DFT results

Task: estimate the r²SCAN + T-matrix and Boltzmann transport result for the point defect Gd_In in bixbyite In2O3 (RTA solution at 300 K, 1×10²⁰ uncharged defects per cm³ on C2 indium positions) (remark: this method missed its lab check).
Answer: phonon frequency (below which 50% of the heat is carried) 1.5 THz and phonon mean free path (below which 50% of the heat is carried) 130 nm